DFT results

The (001) surface of NbVO5 [P4/nmm, #129] (terminated by O over Nb and 4 O) was studied in r2SCAN, where its surface formation energy equals 0.34 J m⁻².
The (010) surface of Hf4CuSi4 [C2/m, #12] (terminated by Hf4CuSi4 over Hf4CuSi4) was studied in r2SCAN, where its surface formation energy equals 2.52 J m⁻².
The (11-20) surface of Ba3LaInO6 [R-3c, #167] (terminated by 2 Ba over 2 O) was studied in r2SCAN, where its surface formation energy equals 0.73 J m⁻².
Within r²SCAN+rVV10, the (010) surface of Na3GeTe3 [P2_1/c, #14] (terminated by Na over Te and Na) is found to have a surface formation energy of 0.28 J m⁻².
The (001) surface of NiSi3P3 [P2_1, #4] (terminated by P over SiP) was studied in r2SCAN, where its surface formation energy equals 1.00 J m⁻².
The (001) surface of SrV4O10 [P-1, #2] (terminated by O over 2 O, 2 O, O and 4 V) was studied in r²SCAN+U, where its surface formation energy equals 0.34 J m⁻².
Within r2SCAN, the (102) surface of SrZnO2 [Pnma, #62] (terminated by O over ZnO, Zn and O) is found to have a surface formation energy of 1.20 J m⁻².
Within r²SCAN+rVV10, the (100) surface of C6H6Cl2FeN2S2 [C2/c, #15] (terminated by H over C) is found to have a surface formation energy of 0.16 J m⁻².